DFT-r2SCAN run on Hf4ZrZn (P4/mmm) finished: bulk modulus = 104 GPa